{"compound": "Ir(CH2CH)(C2H4)(acac) on Ir(100)", "system": "acac: acetylacetonate", "method": "RPBE//rev-vdW-DF2", "remark": "the same calculation in rev-vdW-DF2 missed its lab check", "formation energy relative to Ir(s), CH4(g), H2O(g) and H2(g) [eV]": 10.31}
{"compound": "bare (110) face of In0.5Ga0.5As", "system": "surface Ga atom (bonded to 3 As, and to O of the adsorbate; 0.6 Å below the adsorbate-free surface's top heavy atom) beside intact adsorbed MeOH, surface coverage 0.69 nm⁻²", "method": "r²SCAN on r²SCAN+rVV10 geometries", "remark": "the alloy is an ordered stand-in", "ground-state QTAIM charge of Ga [e]": 0.85, "net Bader charge of the core-ionized gallium atom, core-hole charge included [e]": 0.80}
{"compound": "α-cristobalite SiO2(101) with 4.9 NH2 per nm²", "system": "etch step (*O)3Si(NH2) + HF(g) → (*O)3SiF + NH3(g) (HF replacing NH2, with a neighbouring group of the surface as the proton's relay), 1.63 nm² surface cell", "method": "r²SCAN+rVV10", "remark": "the surface is metastable, as it has a lower form", "HOMO level of the slab before the etch step (E_vac = 0) [eV]": -5.93, "lowest unoccupied level of the slab relative to the vacuum level before reaction [eV]": -0.50, "slab HOMO energy vs. vacuum after reaction, with any gas-phase product removed [eV]": -5.89, "lowest unoccupied energy level of the slab relative to vacuum after the reaction step and removal of any gaseous product [eV]": -0.65}
{"compound": "BAs (F-43m) with Be on 3.12% of the B sites (1.1×10²¹ cm⁻³)", "system": "periodic array of neutral dopants, at the undoped r2SCAN lattice, no spin-orbit coupling", "method": "r2SCAN", "remark": "not checked against measurements", "E_V − E_F (undoped host with the same number of holes in jellium) [eV]": 0.390}